Computed values

Crystal & Space group & System & Theory & Remark & Result \\
\hline
tetragonal CdAg & P4/mmm & - & LDA & - & near-Fermi-level density of states (DOS, window half-width ≈ 0.2 eV) 0.247 states/eV per atom; mean Fermi speed 14.68 10⁵ m/s; G$_{VRH}$ 22.93 GPa; polycrystalline Young's modulus (Hill) 64.41 GPa; elastic tensor component C$_{11}$ 137.6 GPa; elastic tensor component C$_{12}$ 86.57 GPa \\
rhombohedral TiSeTe & R3m & same cell size and shape as MoSeTe & r2SCAN & - & near-Fermi-level density of states (DOS, window half-width ≈ 0.2 eV) 0.673 states/eV per atom; mean Fermi speed 2.694 10⁵ m/s \\
SrCa6Ge & P4/mmm & on the lattice of SrCa6Pb & PBEsol & doubtful: the k-mesh, or the interpolation on it, may be too coarse & near-Fermi-level density of states (DOS, window half-width ≈ 0.2 eV) 0.857 states/eV per atom \\
1T-platinum(IV) selenide & - & - & optB88-vdW & doubtful: it relaxed to a cell whose proportions differ from the given one's by over 8% & near-Fermi-level density of states (DOS, window half-width ≈ 0.2 eV) 0.180 states/eV per atom \\
D022 tantalum trialuminide & I4/mmm & - & PBEsol & - & near-Fermi-level density of states (DOS, window half-width ≈ 0.2 eV) 0.157 states/eV per atom; mean Fermi speed 3.501 10⁵ m/s; direction-averaged Drude plasma frequency 1.978 eV; ab-plane unscreened plasma frequency 1.935 eV; bare c-axis plasma frequency ω$_{p}$,c 2.061 eV; ρ × λ (directional average) 49.73 10⁻¹⁶ Ω m² \\
cubic InAg$_{2}$Mg & Fm-3m & same cell size and shape as LiAg$_{2}$In & SCAN & - & near-Fermi-level density of states (DOS, window half-width ≈ 0.2 eV) 0.185 states/eV per atom; mean Fermi speed 15.06 10⁵ m/s \\
La2CoNi & R3m & at 6 GPa & PBEsol & - & near-Fermi-level density of states (DOS, window half-width ≈ 0.2 eV) 1.241 states/eV per atom \\
rhombohedral Al$_{3}$PtPd$_{3}$Ge & R3 & -0.8% biaxial strain parallel to (0001) & PBEsol & - & near-Fermi-level density of states (DOS, window half-width ≈ 0.2 eV) 0.227 states/eV per atom; strain energy E$_{s}$ 1.582 meV per atom; mean in-plane stress σ$_{∥}$ (positive = tensile) -2.113 GPa \\
orthorhombic SnCuAg$_{2}$ & Pmn2$_{1}$ & - & PBE+D3 & - & near-Fermi-level density of states (DOS, window half-width ≈ 0.2 eV) 0.274 states/eV per atom \\
Be3Mn & Pm-3m & - & r2SCAN & - & near-Fermi-level density of states (DOS, window half-width ≈ 0.2 eV) 0.321 states/eV per atom; mean Fermi speed 4.951 10⁵ m/s; spin polarization ratio near the Fermi energy 16.14 %; largest atomic spin magnetic moment 1.674 Bohr magnetons \\
trigonal niobium disulphide & P-3m1 & - & LDA (VWN) & - & near-Fermi-level density of states (DOS, window half-width ≈ 0.2 eV) 0.538 states/eV per atom; mean Fermi speed 4.899 10⁵ m/s \\
NiCuAl & Imm2 & - & r2SCAN & - & near-Fermi-level density of states (DOS, window half-width ≈ 0.2 eV) 0.452 states/eV per atom; mean Fermi speed 6.426 10⁵ m/s \\
tetragonal Mo$_{2}$NbTa$_{2}$C$_{5}$ & I4/mmm & -3% biaxial strain parallel to (001) & PBE & - & near-Fermi-level density of states (DOS, window half-width ≈ 0.2 eV) 0.351 states/eV per atom; strain energy E$_{s}$ 55.00 meV per atom; mean in-plane stress σ$_{∥}$ (positive = tensile) -28.49 GPa \\
trigonal Pb$_{3}$C$_{5}$ & P3m1 & - & LDA & - & near-Fermi-level density of states (DOS, window half-width ≈ 0.2 eV) 0.305 states/eV per atom \\
hexagonal zinc silicon nitride & P-6m2 & - & rev-vdW-DF2 & - & near-Fermi-level density of states (DOS, window half-width ≈ 0.2 eV) 0.385 states/eV per atom \\
hexagonal TiLu$_{2}$Ba & P-6m2 & - & PBE & - & near-Fermi-level density of states (DOS, window half-width ≈ 0.2 eV) 1.160 states/eV per atom; mean Fermi speed 2.726 10⁵ m/s \\